crystal & symmetry & system & theory & remark & result \\
\hline
reaction Si(GeH₃)Cl₃⁺(g) → SiCl₃(g) + GeH₃⁺(g) & - & - & ωB97M-V//ωB97X-D3(BJ) & not checked against measurements & E_diss at 0 K 1.47 eV \\
Cl/Mo(100) with 10.1 Cl atoms nm⁻² adsorbed on the originally clean surface & - & 0.79 nm² surface cell & r2SCAN+rVV10 & r2SCAN+rVV10's magnetism here may be an artefact & nbb,broken per simulation cell 0.0 \\
cyclo[C(CH₂CH₃)CH₂CH₂CH₂CH](ads) → cyclo[C(CH₂CH₃)CH₂CH₂CHCH](ads) + H(ads) over Si-terminated CoSi₂ (111) & - & - & harmonic transition-state theory on optB88-vdW//rev-vdW-DF2 & the same calculation in rev-vdW-DF2 missed its lab check on barriers & log10 of the forward rate coefficient in s⁻¹ at 200 °C 3.6; log10 of the forward rate coefficient in s⁻¹ at 300 °C 5.1; log10 of the forward rate coefficient in s⁻¹ at 400 °C 6.1; log10 of the reverse rate constant in s⁻¹ at 300 °C, per site at unit coverages 4.7; log10 of the probability of reaction per surface impingement from the gas at 300 °C -4.9 \\
(EtCp)Rh(COD)/HCHO thermal ALD process for Rh on Rh(111) & - & doses: 10 Pa for 2 s then 100 Pa for 10 s, with 5 s purges, cod: 1,5-cyclooctadiene & a mean-field microkinetic model on optB88-vdW//rev-vdW-DF2 (worse than guessing on published processes) & this model missed its lab check; the model has no sink for the precursor's carbon, so any that stays limits growth; no growth of Rh, with solid C favoured; that may be false, as this functional puts deposition too far uphill & net areal density of Rh atoms added per cycle at 200 °C 0.00 atoms/nm²; net areal density of Rh atoms added per cycle at 300 °C 0.00 atoms/nm²; net areal density of Rh atoms added per cycle at 400 °C 0.00 atoms/nm² \\
substitutional F at the O site in a-InGaZnO with In:Ga:Zn = 1:3:2 & - & charge +1, as a fluoride ion, with F bonded to Ga at 1.92 Å, Ga at 2.14 Å, In at 2.62 Å & r²SCAN & a learned potential made the glass & highest harmonic wavenumber of the defect with the host atoms frozen 423 cm⁻¹; Bader partial charge on that fluorine -0.82 e \\
the gas-phase reaction PH2(NEtMe) → PH2(NHMe) + C2H4 & - & - & transition-state theory on ωB97M-V//PBE0-D3(BJ) & not checked against measurements & log10 of the first-order rate coefficient at the high-pressure limit, in s⁻¹, at 200 °C -18.9; log10 of the first-order rate coefficient at the high-pressure limit, in s⁻¹, at 300 °C -13.3; log10 of the first-order rate coefficient at the high-pressure limit, in s⁻¹, at 400 °C -9.3 \\
amorphous InGaZnO4 & - & In atom (bonded to 6 O; 2.51 Å from the defect) at interstitial H (charge -1; as a hydroxyl; nearest metals In at 2.5 Å, In at 2.5 Å, In at 2.6 Å, Zn at 2.9 Å and Ga at 3.1 Å) & r²SCAN & such values missed their lab check, which had only other elements; a learned potential made the glass; metals trap two of the electrons, and in HSE06 such forms are almost never as stable as charge +1; includes a lasting rearrangement of the glass & ¹¹⁵In NQCC (C_Q) 136 MHz; quadrupolar asymmetry parameter ηQ 0.73 \\
Os on W's site in free-standing monolayer 2H-WSe2 & - & - & r2SCAN+rVV10 + SOC & such values missed their lab check & trap level Et − Ev (0/-1) 1.47 eV; trap depth Ec − Et (0/-1) -0.06 eV; ε(0/-1) − E_vac -3.62 eV \\
hydrogen interstitial defect in amorphous In-Ga-Zn oxide of metal composition In:Ga:Zn = 4:2:3 & - & 5-site average, hydroxyl O surrounded by 1 In and 2 Zn & HSE & a learned potential made the glass; not checked against measurements & lowest barrier for a single proton hop to another O in the +1 charge state 0.61 eV \\
isolated slab with 6 metal-atom layers built from bulk antipolar Pbca ZrO₂ in the (010) orientation & - & indices based on a 10.1 × 5.3 × 5.1 Å unit cell, F substituted for 2 O per 51 Å² on each face, 2 F per O removed & r2SCAN+rVV10 & not checked against measurements & mean bond length in cation plane 1 from each surface, averaged over both sides 2.095 Å; mean bond length in cation plane 2 from each surface, averaged over both sides 2.149 Å; mean bond length in cation plane 3 from each surface, averaged over both sides 2.150 Å \\
orthorhombic SrPd₄B & #62 & r2SCAN-relaxed structure, b < a < c & PBEsol + Boltzmann transport with a constant relaxation time & the same calculation in r2SCAN missed its lab check on Hall coefficients for a constant mean free path; the mean Hall coefficient's sign depends on the scattering that is assumed; so anisotropic that a polycrystal's value can lie far from the mean & ordinary RH at 295 K (H ∥ a, low-field limit, negative if electron-like) 5.08 ×10⁻¹⁰ m³/C; initial slope dρ_H/dB of the ordinary Hall resistivity for B ∥ b at 295 K (negative if electron-like) -3.85 ×10⁻¹⁰ m³/C; low-field ordinary Hall coeff. (295 K, B ∥ c, n-type negative) -9.79 ×10⁻¹⁰ m³/C; orientationally averaged weak-field ordinary Hall coefficient at 295 K -2.85 ×10⁻¹⁰ m³/C \\
unpassivated AlN(101̄0) surface & - & etch step *NH2 + *NH → *N + NH3(g) (NH3 forming from NH2 and a neighbouring NH; once the site has reacted with 3 HCl), 0.93 nm² surface cell & HSE06-D3(BJ)//r2SCAN+rVV10 & not checked against measurements; the initial surface may have a lower form & activation energy 3.27 eV; reverse barrier height referenced to the adsorbed products 0.38 eV \\
the aqueous cleavage of the Si-O bond of SiF3-OGe(OH)3 (a cluster model of SiGe's oxide) by F⁻ & - & 3 further explicit waters, etchant at 1 mol/L, associative path & r2SCAN-D4/SMD//B3LYP-D4 & this method missed its lab check & free energy of activation ΔG_act (25 °C, max. rise from reactants or any prior minimum) 29.0 kJ/mol; log10 of the pseudo-first-order Eyring rate constant per bond in s⁻¹ at 25 °C and 1 mol/L etchant 7.7 \\
single-atom Mn on a suspended graphene sheet with a 4O-substituted divacancy rim & - & - & HSE06+rVV10 on r2SCAN+rVV10 geometries & the same calculation in r2SCAN+rVV10 missed its lab check & −ΔE_ads at the most stable site, relative to the free atom 0.60 eV; energy at the penetration transition state, referenced to the free atom 0.95 eV; energy of the lowest-energy site referenced to the adatom on the pristine sheet -0.57 eV; transition-state energy of through-layer migration, adatom on the pristine layer as reference 0.98 eV \\
baddeleyite-type hafnium oxide & - & W substituting for Hf, direction-averaged, q = +2, n_def = 1e20 cm⁻³, carrier-phonon scattering not included & HSE06 (partly with r2SCAN force constants) + T-matrix and Boltzmann transport & the same calculation in r2SCAN missed its lab check on dopants that give free carriers; the defect's scattering is probably a little low; the change in the bonds probably reaches beyond the atoms calculated; the host's anharmonic force constants fit less well than usual & κL at 200 K 18.7 W/(m K); κL at 400 K 8.95 W/(m K); κL at 600 K 6.10 W/(m K) \\
one Mg atom on a free-standing 1H-MoSe₂ sheet missing one complete MoSe_6 trigonal prism & - & adsorption geometry, 74-atom sheet under periodic boundary conditions & HSE06+rVV10 on r2SCAN+rVV10 geometries & - & E_HOMO vs. vacuum level on the side with the atom -5.66 eV; ε_LUMO relative to E_vac on the atom's side -5.28 eV \\
hexagonal ruthenium & #194 & under (101̄0)[1̄21̄0] shear, all other stress components relaxed & r²SCAN & past the first instability in r2SCAN & smallest ruthenium–ruthenium separation at maximum stress between atoms that were neighbours at zero strain 2.6 Å; max. Ru-Ru interatomic distance at max. stress (zero-strain neighbor list) 2.99 Å \\
gas-phase dissociation Rh(C5Me5)(CO)⁺ → Rh(C5Me5)⁺ + CO & - & - & ωB97M-V//ωB97X-D3(BJ) & not checked against measurements & E_diss at 0 K 1.52 eV \\
ligand detachment step on RuAl(100) with Al termination (Ru(CH₃C(CH₂)C(CH₂)CH₂)(CO)₃* → Ru(CO)₃* + CH₃C(CH₂)C(CH₂)CH₂*) & - & - & harmonic transition-state theory on rev-vdW-DF2 & this method missed its lab check on barriers & log10 of the forward rate coefficient in s⁻¹ at 200 °C 12.6; log10 of the forward rate coefficient in s⁻¹ at 300 °C 12.6; log10 of the forward rate coefficient in s⁻¹ at 400 °C 12.7; log10 of the reverse rate constant in s⁻¹ at 300 °C, per site at unit coverages 0.2 \\
gas-phase reaction ZrF4 → ZrF3 + F & - & - & a collision-limit estimate on ωB97M-V//PBE0-D3(BJ) & not checked against measurements & upper-limit estimate of log10(k∞ / s⁻¹) at T = 200 °C -54.3; upper-limit estimate of log10(k∞ / s⁻¹) at T = 300 °C -41.8; upper-limit estimate of log10(k∞ / s⁻¹) at T = 400 °C -33.0 \\
gaseous SiHCl2⁻ & - & singlet, anion of: dichlorosilyl radical & ωB97X-D3(BJ) & - & zero point energy (ZPE) 0.277 eV \\
step NH₂* + O* → NH* + OH* on the Si-terminated (112) facet of the tetragonal phase of WSi₂ & - & - & r2SCAN+rVV10//rev-vdW-DF2 & the same calculation in rev-vdW-DF2 missed its lab check; the surface itself rearranges & activation energy Ea (reference: reactants adsorbed separately) 1.28 eV \\
β-Ga₂O₃(010) slab with a fluorinated surface holding 11.6 F per nm² & - & reaction Ga(acac)* + F* + Sn(acac)2(g) → Ga(acac)2* + SnF(acac)(g) at a top Ga atom (originally bonded to 3 F and 2 O), 1.37 nm² surface cell & ωB97M-V//r2SCAN+rVV10 & not checked against measurements; a state may be metastable; the surface is metastable, as it has a lower form & ΔE_rxn for the ligand-uptake step -0.51 eV \\
the gas-phase oxidative addition WCp2 + HCl → WHCp2Cl & - & - & PW6B95-D3(BJ)//ωB97X-D3(BJ) & the same calculation in ωB97M-V missed its lab check on activation energies; strong spin-orbit coupling is left out & singlet TS enthalpy relative to isolated reactants (T = 298 K) 8.6 kJ/mol \\